{"compound": "Zn3MgO4", "space_group": "Pm", "system": "(010) biaxial strain, ε = +1.5%", "method": "PET-OMAD-S (machine-learned potential)", "strain-induced change in total energy [meV/atom]": 3.500, "⟨σ∥⟩ (tension positive) [GPa]": 3.182}
{"compound": "GaIn3Sc2N6", "space_group": "Cm", "system": "(001) biaxial strain, ε = -2.4%", "method": "PET-MAD-S 1.6 (machine-learned potential)", "strain-induced change in total energy [meV/atom]": 14.83, "⟨σ∥⟩ (tension positive) [GPa]": -8.578}
{"compound": "SnZrBa2O6", "space_group": "P4/mmm", "system": "uniaxial strain ε = +1% along [100]", "method": "DFT (PBEsol)", "strain-induced change in total energy [meV/atom]": 1.044, "uniaxial stress σ (positive in tension) [GPa]": 2.534}
{"compound": "CuAgTi2", "space_group": "P4mm", "system": "(001) biaxial strain, ε = +1.5%", "method": "EAM (force field)", "remark": "doubtful: it relaxed to a cell whose proportions differ from the given one's by over 8%", "strain-induced change in total energy [meV/atom]": 0.638, "⟨σ∥⟩ (tension positive) [GPa]": 0.420}
{"compound": "In2HgAs2Br2", "space_group": "C2", "system": "+2.25% shear, axes [001] and [010]", "method": "DFT (PBE)", "strain-induced change in total energy [meV/atom]": 0.430, "shear stress [GPa]": 0.176}
{"compound": "Sr5Si3", "space_group": "I4/mcm", "system": "+1% biaxial strain in the (001) plane", "method": "PET-OMat-S (machine-learned potential)", "strain-induced change in total energy [meV/atom]": 1.032, "⟨σ∥⟩ (tension positive) [GPa]": 0.535}
{"compound": "ruthenium tetroxide", "space_group": "C2/c", "system": "uniaxial strain ε = -1.6% along [001]", "method": "r2SCAN+D3(BJ)", "strain-induced change in total energy [meV/atom]": 0.485, "uniaxial stress σ (positive in tension) [GPa]": -0.446}
{"compound": "AlGaN2", "space_group": "P3m1", "system": "(0001) biaxial strain, ε = +0.5%", "method": "CHGNet 0.3.0 (machine-learned potential)", "strain-induced change in total energy [meV/atom]": 0.543, "⟨σ∥⟩ (tension positive) [GPa]": 1.469}
{"compound": "RuHfBa2O6", "space_group": "P4/mmm", "system": "(001) biaxial strain, ε = +1.6%", "method": "SevenNet-0 (machine-learned potential)", "remark": "not the ground state", "strain-induced change in total energy [meV/atom]": 6.091, "⟨σ∥⟩ (tension positive) [GPa]": 4.198}
{"compound": "Sn2NiCu3Ag2", "space_group": "Pm", "system": "(100) biaxial strain, ε∥ = +3%, ε⊥ = 0", "method": "DFT (PBE)", "remark": "doubtful", "strain-induced change in total energy [meV/atom]": 17.39}
{"compound": "NbTa2C3", "space_group": "Immm", "system": "uniaxial strain ε = -2.4% along [100]", "method": "MACE-MPA-0 (machine-learned potential)", "strain-induced change in total energy [meV/atom]": 10.38, "uniaxial stress σ (positive in tension) [GPa]": -12.40}
{"compound": "GeSiO4", "space_group": "P21", "system": "(100) biaxial strain, ε = -3.6%", "method": "DFT (PBE)", "strain-induced change in total energy [meV/atom]": 7.214, "⟨σ∥⟩ (tension positive) [GPa]": -1.975}
{"compound": "GaIn3Se3S", "space_group": "P3m1", "system": "(0001) biaxial strain, ε = -1.2%", "method": "PBE+D3(BJ)", "strain-induced change in total energy [meV/atom]": 2.116, "⟨σ∥⟩ (tension positive) [GPa]": -1.060}
{"compound": "Ni3Au2Cd3", "space_group": "Pmmm", "system": "+0.8% biaxial strain in the (001) plane", "method": "r2SCAN meta-GGA", "strain-induced change in total energy [meV/atom]": 0.901, "⟨σ∥⟩ (tension positive) [GPa]": 1.187}
{"compound": "BaPbZr2O6", "space_group": "Pmm2", "system": "+6.75% shear strain between [001] and [100]", "method": "MACE-MPA-0 (machine-learned potential)", "strain-induced change in total energy [meV/atom]": 11.69, "shear stress [GPa]": 3.739}
{"compound": "OsFeSb3As", "space_group": "Pm", "system": "+1.5% uniaxial strain along [010]", "method": "SevenNet-l3i5 (machine-learned potential)", "strain-induced change in total energy [meV/atom]": 0.875, "uniaxial stress σ (positive in tension) [GPa]": 0.920}
{"compound": "PdPt3GeSi3", "space_group": "Pm", "system": "(100) biaxial strain, ε = -1.5%", "method": "SevenNet-0 (machine-learned potential)", "strain-induced change in total energy [meV/atom]": 3.049, "⟨σ∥⟩ (tension positive) [GPa]": -2.050}
{"compound": "Al2SeS", "space_group": "P3m1", "system": "(0001) biaxial strain, ε = +0.8%", "method": "PBE+D3(BJ)", "strain-induced change in total energy [meV/atom]": 1.066, "⟨σ∥⟩ (tension positive) [GPa]": 0.964}
{"compound": "germanium-IV", "system": "(111) biaxial strain, ε = -1%", "method": "PET-OMat-S (machine-learned potential)", "strain-induced change in total energy [meV/atom]": 1.487, "⟨σ∥⟩ (tension positive) [GPa]": -1.136}
{"compound": "MoIrO5", "space_group": "Amm2", "system": "(001) biaxial strain, ε = -1.6%", "method": "PET-OMat-S (machine-learned potential)", "strain-induced change in total energy [meV/atom]": 11.48, "⟨σ∥⟩ (tension positive) [GPa]": -8.830}
{"compound": "otavite (cadmium carbonate)", "space_group": "R-3c", "system": "(10-10) biaxial strain, ε∥ = -3.6%, ε⊥ = 0", "method": "PET-OMat-S (machine-learned potential)", "strain-induced change in total energy [meV/atom]": 21.62, "⟨σ∥⟩ (tension positive) [GPa]": -8.715}
{"compound": "alpha-sodium disulfide", "system": "(0001) biaxial strain, ε = +2.4%", "method": "PET-OMAD-S+D3(BJ) (machine-learned potential)", "strain-induced change in total energy [meV/atom]": 5.279, "⟨σ∥⟩ (tension positive) [GPa]": 1.608}
{"compound": "Sn3CdO4", "system": "freestanding sheet, in-plane uniaxial ε = +2%, ⊥ shortest lattice translation", "method": "DFT (PBEsol)", "strain-induced change in total energy [meV/atom]": 2.629, "uniaxial stress (tension positive) [N/m]": 1.219}
{"compound": "GaInTeSe", "space_group": "Ima2", "system": "uniaxially strained by +2% along [100], zero transverse strain", "method": "MACE-MPA-0 (machine-learned potential)", "strain-induced change in total energy [meV/atom]": 2.262, "uniaxial stress σ (positive in tension) [GPa]": 1.211}
{"compound": "FeNi3", "space_group": "R-3m", "system": "(0001) biaxial strain, ε = +1%", "method": "SevenNet-0 (machine-learned potential)", "strain-induced change in total energy [meV/atom]": 1.376, "⟨σ∥⟩ (tension positive) [GPa]": 2.082}
{"compound": "delafossite AgLuO2", "system": "uniaxial strain ε = +1.5% along [11-20]", "method": "DFT (PBEsol)", "strain-induced change in total energy [meV/atom]": 1.439, "uniaxial stress σ (positive in tension) [GPa]": 2.183}
{"compound": "Au4LaRbO8", "space_group": "I-4", "system": "(001) biaxial strain, ε = -3.6%", "method": "DFT (PBEsol)", "strain-induced change in total energy [meV/atom]": 18.16, "⟨σ∥⟩ (tension positive) [GPa]": -5.574}
{"compound": "Zn2GeSiN4", "space_group": "P21", "system": "(100) biaxial strain, ε = +3%", "method": "DFT (PBE)", "strain-induced change in total energy [meV/atom]": 21.88, "⟨σ∥⟩ (tension positive) [GPa]": 10.20}
{"compound": "zinc-blende mercury telluride", "system": "+4.5% shear, axes [110] and [001]", "method": "DFT (PBEsol)", "strain-induced change in total energy [meV/atom]": 4.387, "shear stress [GPa]": 0.931}
{"compound": "Cu3AgCo4", "space_group": "I4/mmm", "system": "uniaxially strained by +2.4% along [001], zero transverse strain", "method": "SevenNet-l3i5 (machine-learned potential)", "strain-induced change in total energy [meV/atom]": 5.335, "uniaxial stress σ (positive in tension) [GPa]": 5.709}
{"compound": "Nb3TaS8", "space_group": "P2/m", "system": "(001) biaxial strain, ε = -1.5%", "method": "MACE-MPA-0 (machine-learned potential)", "remark": "doubtful: it relaxed to a cell whose proportions differ from the given one's by over 8%", "strain-induced change in total energy [meV/atom]": 3.206, "⟨σ∥⟩ (tension positive) [GPa]": -1.613}
{"compound": "Bi3TeSe2", "space_group": "P-3m1", "system": "(0001) biaxial strain, ε = -3%", "method": "GFN1-xTB (tight binding)", "strain-induced change in total energy [meV/atom]": 9.985, "⟨σ∥⟩ (tension positive) [GPa]": -1.932}